Simulation summary

## reaction Ir(EtCp)(CO)2* → Ir(cyclo[C(CHCH3)CHCHCHCH])(CO)2* + H* on Ir(111) precovered with 5.6 CO per nm², cell cross-section 1.61 nm^2
rev-vdW-DF2 results
breaking C-H bond distance at the TS: 1.62 Å
magnitude of the imaginary vibrational wavenumber at the saddle point, slab kept rigid: 608 cm^-1
q_ads(TS), net Bader charge: -0.05 e
ZPE(TS) − ZPE(reactant state): -0.22 eV

## the reaction Rh(acac)(cod)* → Rh(CH3C(O)CHC(CH2)O)(cod)* + H* on Rh(111) precovered with 15.9 Zn per nm², 1.57 nm² cell, acac: acetylacetonate, cod: 1,5-cyclooctadiene
rev-vdW-DF2 results
breaking C-H bond distance at the TS: 2.01 Å
magnitude of the imaginary vibrational wavenumber at the saddle point, slab kept rigid: 158 cm^-1
q_ads(TS), net Bader charge: -0.80 e
ZPE(TS) − ZPE(reactant state): -0.21 eV

## elementary step CH3CH2I* → CH3CHI* + H* on F-covered Ru(0001) with 11.8 preadsorbed F atoms per nm², cell cross-section 1.02 nm^2
rev-vdW-DF2 results
remark: the barrier may be far too high, as the path may not begin at the reactant's lowest pose
breaking C-H bond distance at the TS: 1.66 Å
magnitude of the imaginary vibrational wavenumber at the saddle point, slab kept rigid: 652 cm^-1
q_ads(TS), net Bader charge: 0.41 e
ZPE(TS) − ZPE(reactant state): -0.16 eV

## reaction Mo(C6H6)(CO)3* → Mo(cyclo[CCHCHCHCHCH])(CO)3* + H* on Mo(110) precovered with 9.1 CO per nm², cell cross-section 1.75 nm^2
rev-vdW-DF2 results
remark: the barrier may be too high, as the path starts above the reactants' lowest state
breaking C-H bond distance at the TS: 1.51 Å
magnitude of the imaginary vibrational wavenumber at the saddle point, slab kept rigid: 960 cm^-1
q_ads(TS), net Bader charge: -1.60 e
ZPE(TS) − ZPE(reactant state): -0.19 eV

## surface reaction Ni(CH2CHCH2)2(ads) → Ni(CH2CHCH2)(CH2CHCH)(ads) + H(ads) on Al/Ni-terminated NiAl(110) initially covered with C2H5 at 5.3 per nm², cell cross-section 0.94 nm^2
rev-vdW-DF2 results
remark: the layer has a lower arrangement that the search missed; the layer rearranges into a higher form than its reference, and a lower one may exist
breaking C-H bond distance at the TS: 1.71 Å
magnitude of the imaginary vibrational wavenumber at the saddle point, slab kept rigid: 703 cm^-1
q_ads(TS), net Bader charge: -1.19 e
ZPE(TS) − ZPE(reactant state): -0.17 eV

## CH3CH(ads) → CH2CH(ads) + H(ads) on Ti5Si3(0001) with mixed Si/Ti termination
rev-vdW-DF2 results
remark: the program warned about an electronic state
breaking C-H bond distance at the TS: 1.84 Å
magnitude of the imaginary vibrational wavenumber at the saddle point, slab kept rigid: 816 cm^-1
q_ads(TS), net Bader charge: -1.20 e
ZPE(TS) − ZPE(reactant state): -0.15 eV

## H elimination from cyclo[CH2CHCHCHCHCH]* to give C6H6* and H* on the (111) facet of Pt
rev-vdW-DF2 results
breaking C-H bond distance at the TS: 1.56 Å
magnitude of the imaginary vibrational wavenumber at the saddle point, slab kept rigid: 836 cm^-1
q_ads(TS), net Bader charge: 0.26 e
ZPE(TS) − ZPE(reactant state): -0.14 eV

## reaction Ru(Me-amd)2(CO)2* → Ru(CH3NC(CH3)NCH2)(Me-amd)(CO)2* + H* on Al-terminated RuAl(100) precovered with 13.6 H per nm², 1.61 nm² cell, Me-amd: N,N'-dimethylacetamidinate
rev-vdW-DF2 results
breaking C-H bond distance at the TS: 1.81 Å
magnitude of the imaginary vibrational wavenumber at the saddle point, slab kept rigid: 411 cm^-1
q_ads(TS), net Bader charge: -3.74 e
ZPE(TS) − ZPE(reactant state): -0.17 eV